First-principles data

ZrTiN₂O (No. 42) was studied in HSE06 hybrid DFT (remark: doubtful: it includes the strain energy of another functional's geometry), where its enthalpy of mixing ΔH_mix from the I4/mmm end members Zr₂N₂O and Ti₂N₂O equals 30.83 meV per atom.